Ag1 Bi2 La1 Li2 (P-3m1, no. 164) was studied in optB88-vdW, where its shear modulus (VRH average) equals 19.48 GPa, its Young's modulus (Voigt–Reuss–Hill average) equals 51.04 GPa, its second-order elastic constant C11 equals 87.15 GPa, its second-order elastic constant C12 equals 22.54 GPa, its second-order elastic constant C13 equals 26.69 GPa and its second-order elastic constant C33 equals 77.65 GPa.